Computed values

Compound & Space group & System & Theory & Remark & Result \\
\hline
NiPdFe (010) & #44 & thickness t = 7.0 Å & LDA & - & work function φ 4.9 eV \\
InScN2 (110) & #123 & thickness t = 4.6 Å & LDA & - & CBM depth below vacuum 4.1 eV \\
Ge3C (10-10) & #186 & thickness t = 12.5 Å & PBEsol & - & work function φ 4.8 eV \\
Ni2LaSi (11-20) & #166 & thickness t = 6.0 Å & PBEsol & - & mean nearest-neighbour distance 2.425 Å; extent of the slab's atomic coordinates along the surface normal 4.183 Å; closest atom–atom distance 2.267 Å \\
rutile WO2 & P42/mnm & (110) surface, 10.5 Å film & PBE & - & surface energy γ 1.7 J/m^2 \\
Cd3MgO4 (010) & #8 & thickness t = 8.9 Å & PBE & - & mean nearest-neighbour distance 2.066 Å; extent of the slab's atomic coordinates along the surface normal 7.455 Å; closest atom–atom distance 1.907 Å \\
AlBSbP & #24 & - & LDA & doubtful: it includes the strain energy of another functional's geometry & mixing enthalpy with respect to P-4m2 AlBSb2 and P-4m2 AlBP2 27.24 meV per atom \\
Ge3N4 & #159 & neutral nitrogen vacancy defect (site 3 of 4), 28-site supercell, μ_Ge at the Ge-rich limit & PW91 & doubtful: it includes the strain energy of another functional's geometry & ΔEf 2.4 eV \\
NiPd2IrGe2 & #129 & indium replacing palladium (9-fold site), 12.5% In substitution & PBEsol & - & a-axis lattice constant 3.798 Å; c 12.27 Å; d_avg (doped site to nearest atom) 2.595 Å; ΔV_atom/V_atom 2.452 % \\
GaAlO3 & R32 & neutral Al vacancy, 40-atom cell, from the pure elements & MACE-MPA-0 (machine-learned potential) & - & ΔEf 11.8 eV \\
Pb2SSe (100) & #129 & thickness t = 4.3 Å & PET-OMat-S (machine-learned potential) & - & surface energy γ 0.2 J/m^2 \\
GeSiO4 (010) & #7 & thickness t = 7.1 Å & WC & - & calculated direct band gap 3.088 eV \\
PbTi3 & #194 & magnesium replacing lead, biaxial ε∥ = +1.2% on (0001), 25% Mg & r2SCAN+rVV10 & - & density of states within about 0.4 eV of the Fermi energy 1.091 states/eV per atom \\
CrTiSb2 & - & (10-10)-oriented slab, thickness t ≈ 14 Å & LDA & - & net magnetization 0.6 μB/atom \\
C54 TiSi2 & Fddd & (001) surface, 10.7 Å film & PBE & - & density of states within about 0.2 eV of the Fermi energy 0.587 states/eV per atom \\
Al2Ga2PBi2Sb & C2 & - & PBEsol & - & density 5.716 g/cm^3; mean nearest-neighbour distance 2.513 Å; a-axis lattice constant 13.56 Å; length of lattice vector b 6.051 Å; c 6.046 Å; lattice angle β of the conventional cell 116.5 degrees \\
3R-InCuO2 & - & neutral oxygen self-interstitial, 28-atom supercell & PBEsol & - & maximum host-atom displacement 0.256 Å \\
In2CS & #160 & - & PBE & - & bulk elastic modulus 63 GPa \\
Cu2S (001) & #96 & thickness t = 7.8 Å & PBEsol & - & E_vac − E_VBM 4.7 eV \\
TaGe2 & #153 & neutral tantalum vacancy defect, 27-site supercell, μ_Ta at the Ta-rich limit & PBE & - & ΔEf 2.1 eV \\
CsCl-type RuSi & - & arsenic replacing silicon, substituted fraction x = 1/16 & PW91 & doubtful: it includes the strain energy of another functional's geometry & substitution energy 1.6 eV \\
Al2GaPAs2 & #156 & neutral gallium vacancy defect, 24-atom simulation cell, with respect to the elemental phases & PBE & - & ΔEf 3.3 eV \\
Ni3Pd2 (001) & #12 & thickness t = 10.9 Å & r2SCAN & - & work function φ 4.7 eV \\
Li & Im-3m & (110) surface, 12.1 Å film & PBEsol & - & surface energy γ 0.5 J/m^2 \\
TiGeSi2N4O2 & #1 & - & PBE & doubtful & harmonic mean of the directional hole effective masses 2.812 m0 \\
In2CTe (11-20) & #160 & thickness t = 4.0 Å & PBE & - & E_vac − E_VBM 5.0 eV \\
WNbS4 & #187 & - & MS2 & - & density of states within about 0.4 eV of the Fermi energy 0.352 states/eV per atom \\
GeSi2N4 & Cc & B substituting for Si (site 2 of 2), 12.5% B & PBEsol & - & a-axis lattice constant 6.477 Å; length of lattice vector b 9.295 Å; c 5.651 Å; ⟨d⟩ from the doped site to its 4 NNs 1.596 Å; ΔV_atom/V_atom -2.629 % \\
WMoGeSi3 & Amm2 & (010) surface, 4.6 Å film & PBE & doubtful: it includes the strain energy of another functional's geometry & surface energy γ 2.0 J/m^2 \\
ilmenite CdSnO3 & R-3 & (11-20) surface, 11.0 Å film & revPBE & - & E_vac − E_VBM 6.4 eV \\
Al2InScN4 & #6 & neutral scandium self-interstitial, 32-atom supercell & PBE & - & maximum host-atom displacement 0.866 Å \\
NbTiC2 & #166 & phosphorus replacing carbon, substituted fraction x = 1/14 & PBEsol & - & density of states within about 0.4 eV of the Fermi energy 0.332 states/eV per atom \\